{"formula": "fourth transition state in the aqueous cleavage of the Si-N bond of Si(OH)3-NHCH3 (a cluster model of SiCN) by OH⁻", "case": "3 further explicit waters, etchant at 1 mol/L, associative path; at this point: Si-N breaks", "xc": "B3LYP-D4/C-PCM", "interatomic distance r(Si-N) for the bond to the departing group [angstrom]": 2.735, "imaginary-mode frequency νi (magnitude) [cm^-1]": 74}
{"formula": "the fourth intermediate in the aqueous cleavage of the Si-N bond of Si(NH2)2F-NHSiH3 (a cluster model of silicon nitride) by water (helped by H2PO4⁻)", "case": "3 further explicit waters, etchant at 1 mol/L, associative path; at this point: adduct", "xc": "B3LYP-D4/C-PCM", "interatomic distance r(Si-N) for the bond to the departing group [angstrom]": 1.711, "internuclear separation R(Si–O) of the new bond [angstrom]": 1.666, "∠(new ligand–central atom–leaving group) [°]": 127}
{"formula": "third transition state in the aqueous cleavage of the Si-N bond of Si(OH)3-NHBH2 (a cluster model of SiBN) by HF with H3O⁺", "case": "3 further explicit waters, etchant at 1 mol/L, its parts already together, associative path; at this point: H transfer", "xc": "B3LYP-D4/C-PCM", "interatomic distance r(Si-N) for the bond to the departing group [angstrom]": 1.922, "imaginary-mode frequency νi (magnitude) [cm^-1]": 504}
{"formula": "second transition state in the aqueous cleavage of the Si-N bond of Si(OH)3-N(SiH3)2 (a cluster model of silicon nitride) by HF with H3PO4", "case": "3 further explicit waters, etchant at 1 mol/L, its parts already together, associative path; at this point: 2 H transfers", "xc": "B3LYP-D4/C-PCM", "interatomic distance r(Si-N) for the bond to the departing group [angstrom]": 1.753, "imaginary-mode frequency νi (magnitude) [cm^-1]": 580}